Q: What does PET-MAD (a learned potential, unrelaxed) give for In for Si in plane 1 (site 4, with 1 Mo and 3 Si as neighbours) at a contact of amorphous Mo0.33Si0.67 on Si, sample 3?
A: The segregation energy ΔE_seg vs. bulk is -0.63 eV.

Task: estimate the HSE06 result for H jump around site 31 in a-SiO2 model E (path As→Si⁴⁺→CH2, As and CH2 on O sites, Si-O-Si = 120°, 120°).
Answer: energy of formation relative to the atom in the silicon crystal -2.55 eV and migration barrier height ΔEm 2.68 eV

Q: What does PET-MAD (a learned potential) give for a Σ3 twist (110) grain boundary in Cu with its roomy atom taken out and its tight atom taken out?
A: The E_seg per defect is -0.685 eV and the excess volume is 0.433 angstrom.

Q: What does PET-MAD (a learned potential) give for Pb migration along Si⁰–Sn–O (Sn on the Si³⁺ site) at the Si(110)/SiO2 interface (model A, entry 1, Si–Si = 2.33 Å, ∠Si–O–Si = 125°)?
A: The energy of formation relative to the atom in the silicon crystal is 1.74 eV and the net energy change on hopping is -0.594 eV.

Task: estimate the the mean of r2SCAN and BEEF-vdW result for oxygen chemisorbed on a one-atom-thick iridium overlayer on palladium on the (111) face of copper at +5.2 percent strain.
Answer: O adsorption energy at 1/4 ML coverage -2.06 eV, E_ads(O) from 1/4 to 1/2 ML -1.42 eV, adsorption energy of oxygen on increasing the coverage from 1/2 to 1 ML 0.0138 eV, Φ(1/4 ML) − Φ(clean) 0.26 eV, perpendicular O vibrational frequency at 1/4 ML 535 cm-1 and energy to exchange the top two layers with adsorbed oxygen 0.27 eV/atom

Q: What does r2SCAN (VASP, relaxed, spin orbit: False) give for Sn for Si in the film (site 11, with 8 Ti and 1 Si as neighbours) at a contact of amorphous Ti0.50Si0.50 on Si, sample 19?
A: The segregation energy ΔE_seg vs. bulk is 0.255 eV, the electron injection barrier shift is 0.00612 eV and the change in volume relative to the undoped structure is 7.76 Å^3.

Q: What does the mean of r2SCAN and BEEF-vdW give for O/Ru(1 ML)/Pt(111) (1 L O2 dosed at 600 K)?
A: The chemisorption energy of the last oxygen atoms added is -3.15 eV and the mean adsorption energy of oxygen is -3.08 eV.

Task: estimate the r2SCAN (VASP, relaxed) result for sample 4 of Si0.5Ge0.5 contacted by amorphous Ti0.33(Si,Ge)0.67 with the Si atom at site 2 of plane 3 (adjacent to 1 Ge and 3 Si) replaced by B.
Answer: segregation energy ΔE_seg vs. bulk -0.244 eV, electron injection barrier shift 0.457 eV and change in volume relative to the undoped structure -10.6 Å^3

Task: estimate the r2SCAN (PySCF, basis: jun-cc-pV(Q+d)Z) result for the Al(SiH3) + H3Si–OCH3 insertion reaction.
Answer: precursor complex binding energy 49.16 kJ/mol, ΔE‡ for insertion -42.52 kJ/mol and ΔrE -196.48 kJ/mol

Q: What does LDA (SIESTA, on a learned potential's structure, single-ζ) give for the S-doped Mo Σ13(320) GB (S_i at site 1 + S_Mo at the tight site)?
A: The specific resistance AR is 1.016 fΩ m².

Q: What does r2SCAN (VASP) give for oxygen on Re(0001)?
A: The O adsorption energy at 1/4 ML coverage is -3.76 eV, the E_ads(O) from 1/4 to 1/2 ML is -3.69 eV, the Φ(1/4 ML) − Φ(clean) is 0.16 eV and the perpendicular O vibrational frequency at 1/4 ML is 564 cm-1.

Task: estimate the PET-MAD (a learned potential, unrelaxed) result for Sb for Si in plane 1 (site 3, with 1 Ti and 4 Si as neighbours) at a contact of amorphous Ti0.33Si0.67 on Si, sample 3.
Answer: segregation energy ΔE_seg vs. bulk 0.00341 eV

Q: What does BEEF-vdW (Quantum ESPRESSO) give for oxygen on the (0001) face of scandium?
A: The O adsorption energy at 1/4 ML coverage is -6.30 eV and the Φ(1/4 ML) − Φ(clean) is 0.18 eV.

Task: estimate the the mean of r2SCAN and BEEF-vdW result for O2 on the oxygen-precovered (0001) surface of osmium (3/4 monolayer O).
Answer: activation energy for O2 dissociation 0.52 eV, adsorption energy of dissociatively adsorbed O2 -2.37 eV and initial work function before O2 adsorbs 6.20 eV

Task: estimate the HSE06+SOC result for the Ga-doped a-Ti0.50Si0.50/Si contact (sample 14, dopant on Si site 1 in plane 3, with 4 Si neighbors) (remark: the film changed).
Answer: segregation energy ΔE_seg vs. bulk -1.35 eV and electron injection barrier shift 0.375 eV

Q: What does r2SCAN give for Sb substituting for Ge in the amorphous Ti0.50(Si,Ge)0.50 contact film on Si0.5Ge0.5 (site 5 with 2 Ti, 2 Ge and 2 Si neighbors, wide sample 9)?
A: The change in volume relative to the undoped structure is 5.48 Å^3, the energy change remaining after removal of the dopant is 0.0012 eV and the absolute residual ΔV after dopant removal is 0.064 Å^3.

Q: What does r2SCAN (VASP, relaxed, test path: True) give for carbon hopping along O-Si⁴⁺-O at the +4.6%-strained Si(110)/SiO2 interface (model A, around site 8, Si-O-Si bond angles of 129° and 153°)?
A: The net energy change on hopping is -0.544 eV and the migration barrier height ΔEm is 2.02 eV.

Q: What does HSE06 give for Si hopping along O-Si⁴⁺-NH(for O) at a Si(001)/SiO2 interface, model A (around 19: Si-O-Si 144° and 155°)?
A: The energy of formation relative to the atom in the silicon crystal is 2.73 eV, the net energy change on hopping is 0.828 eV and the migration barrier height ΔEm is 1.98 eV.

Q: What does a tunnelling model on HSE06+SOC give for In for Si in plane 2 (site 1, with 1 Hf and 4 Si as neighbours) at a contact of amorphous Hf0.50Si0.50 on Si, sample 3?
A: The log₁₀(ρc in Ω·cm²) is -8.52.

Q: What does PET-MAD (a learned potential) give for a Σ19(116) W grain boundary with Si at interstitial site 2 and S at the loose substitutional site?
A: The E_seg per defect is -2.03 eV and the excess volume is 1.07 angstrom.

Task: estimate the r2SCAN (VASP, relaxed) result for As migration along Se–O–Si⁴⁺ (Se on a Si³⁺ site) at the Si(110)/SiO2 interface (model A, across bridge 6, Si–O–Si angle 131°).
Answer: net energy change on hopping -0.723 eV and migration barrier height ΔEm 0 eV

Q: What does PET-MAD (a learned potential) give for boron diffusion via the Si²⁺–O–Si⁴⁺ bridge (across site 28, ∠Si–O–Si = 158°) in Si(001)/SiO2 interface model B strained by -1.2%?
A: The energy of formation relative to the atom in the silicon crystal is 2.31 eV and the net energy change on hopping is -0.532 eV.

Q: What does a tunnelling model on r2SCAN (VASP, relaxed) give for P for Si in plane 1 (site 3, with 2 Ti, 1 Ge and 2 Si as neighbours) at a contact of amorphous Ti0.62(Si,Ge)0.38 on Si0.5Ge0.5, sample 1?
A: The log₁₀(ρc in Ω·cm²) is -9.18.

Q: What does PET-MAD (a learned potential) give for atomic oxygen on a +2.5% strained Rh(111) surface?
A: The O adsorption energy at 1/4 ML coverage is -3.14 eV, the E_ads(O) from 1/4 to 1/2 ML is -2.57 eV, the adsorption energy of oxygen on increasing the coverage from 1/2 to 1 ML is -1.68 eV and the perpendicular O vibrational frequency at 1/4 ML is 485 cm-1.

Q: What does r2SCAN (CP2K, on a learned potential's structure) give for a Σ5(310) boundary in Mo with co-segregated P (interstitial position 1) and Cl (open substitutional position)?
A: The specific resistance AR is 1.371 fΩ m².

Task: estimate the r2SCAN (VASP, relaxed, k points: 4) result for Ga substituting for Ge in the film of an amorphous Ti0.50(Si,Ge)0.50 contact on Si0.5Ge0.5 (site 1, 5 Ti and 1 Ge neighbors, sample 13).
Answer: segregation energy ΔE_seg vs. bulk -0.638 eV, electron injection barrier shift -0.0267 eV and change in volume relative to the undoped structure -1.27 Å^3

Q: What does PET-MAD (a learned potential) give for oxygen chemisorbed on a one-atom-thick copper overlayer on rhodium on the (0001) face of ruthenium at +3 percent strain?
A: The O adsorption energy at 1/4 ML coverage is -3.06 eV, the E_ads(O) from 1/4 to 1/2 ML is -2.18 eV, the adsorption energy of oxygen on increasing the coverage from 1/2 to 1 ML is -0.771 eV and the perpendicular O vibrational frequency at 1/4 ML is 351 cm-1.

Q: What does BEEF-vdW (Quantum ESPRESSO) give for oxygen chemisorbed on a one-atom-thick platinum overlayer on iridium on the (0001) face of ruthenium at +3.5 percent strain?
A: The O adsorption energy at 1/4 ML coverage is -0.824 eV, the E_ads(O) from 1/4 to 1/2 ML is -0.351 eV, the adsorption energy of oxygen on increasing the coverage from 1/2 to 1 ML is 0.38 eV and the perpendicular O vibrational frequency at 1/4 ML is 417 cm-1.

Q: What does the mean of r2SCAN and BEEF-vdW give for adsorbed oxygen on a single-layer Cd skin on Ir(111) (slab strained by +7%)?
A: The O adsorption energy at 1/4 ML coverage is -0.922 eV, the E_ads(O) from 1/4 to 1/2 ML is -0.32 eV, the adsorption energy of oxygen on increasing the coverage from 1/2 to 1 ML is 1.28 eV, the Φ(1/4 ML) − Φ(clean) is 1.18 eV, the perpendicular O vibrational frequency at 1/4 ML is 408 cm-1 and the energy to exchange the top two layers with adsorbed oxygen is 0.25 eV/atom.

Q: What does PET-MAD (a learned potential, unrelaxed) give for As for Si in plane 2 (site 2, with 2 Ge and 2 Si as neighbours) at a contact of amorphous Ti0.50(Si,Ge)0.50 on Si0.5Ge0.5, sample 12?
A: The segregation energy ΔE_seg vs. bulk is -0.159 eV.

Q: What does PET-MAD (a learned potential) give for Si hopping along Si³⁺-Si³⁺-O at a Si(001)/SiO2 interface, model B (entry 1: Si-Si 2.26 Å, Si-O-Si 123°)?
A: The energy of formation relative to the atom in the silicon crystal is 4.08 eV and the migration barrier height ΔEm is 0.697 eV.

Q: What does LDA (CP2K, unrelaxed, basis: double-ζ polarised, transmission mesh ang: 130) give for variant 2 of the Ru (10-14) GB?
A: The specific resistance AR is 0.5111 fΩ m².